the mean of r²SCAN and BEEF-vdW predicts that oxygen on a monolayer of Au on Ag(111) at -2% strain has an E_ads(O) at 1/4 ML of 0.35 eV, a ΔWF at 1/4 ML coverage of 0.88 eV and an energy to exchange the top two layers with adsorbed oxygen of -0.16 eV/atom.

HSE06 (our DFT code, free layers: 2, layers: 4) predicts that chemisorbed O on 1 ML Tc/Ir(111) strained by +4% has an E_ads(O) at 1/4 ML of -4.21 eV, an oxygen adsorption energy for the coverage step from 1/4 to 1/2 ML of -3.60 eV and a ΔWF at 1/4 ML coverage of 0.05 eV.

BEEF-vdW (Quantum ESPRESSO, free layers: 2, k points: 12, layers: 4) gives O/Ni/Cu/Ni(111) at +2% strain an E_ads(O) at 1/4 ML of -2.46 eV.

BEEF-vdW (Quantum ESPRESSO, free layers: 2, k points: 12, layers: 4) gives chemisorbed oxygen on Nb(110) with -2% lattice strain an E_ads(O) at 1/4 ML of -4.51 eV and a ΔWF at 1/4 ML coverage of 0.06 eV.